Calculated properties

Task: estimate the PBEsol on rescaled r2SCAN geometries result for interstitial P in CoSi2 (Fm-3m) (P takes a site of Co and pushes that atom out, under 1 bar each of PH3 and H2, if no compound forms) (remark: not checked against measurements).
Answer: log10 of the equilibrium concentration of dissolved P in atoms per host atom at 100 °C -9.8, log10 of the equilibrium concentration of dissolved P in atoms per host atom at 400 °C -5.0 and log10 of the equilibrium concentration of dissolved P in atoms per host atom at 800 °C -2.6

Q: What does RPBE on rescaled r2SCAN geometries give for a P interstitial in niobium trialuminide (NbAl3) (I4/mmm, no. 139) (under 1 bar each of PH3 and H2, if no compound forms) (remark: not checked against measurements)?
A: The log10 of the equilibrium concentration of dissolved P in atoms per host atom at 100 °C is -52.6, the log10 of the equilibrium concentration of dissolved P in atoms per host atom at 400 °C is -28.7 and the log10 of the equilibrium concentration of dissolved P in atoms per host atom at 800 °C is -17.6.

Q: What does r2SCAN give for interstitial P in MoN (Pnma) (P takes a site of N and pushes that atom out, under 1 bar each of PH3 and H2, if no compound forms) (remark: not checked against measurements; the defect's cell may have distorted, which slightly raises its energy; the small cell strains the interstitial, raising its energy)?
A: The log10 of the equilibrium concentration of dissolved P in atoms per host atom at 100 °C is -60.4, the log10 of the equilibrium concentration of dissolved P in atoms per host atom at 400 °C is -33.2 and the log10 of the equilibrium concentration of dissolved P in atoms per host atom at 800 °C is -20.5.